Y-Zr-Ru compound YZr$_4$Ru$_5$ (space group P4/mmm), (101) face, 9.6 Å thick film
functional: r²SCAN
density of electronic states g(E) within roughly 0.2 eV on either side of the Fermi level: 0.397 states/eV per atom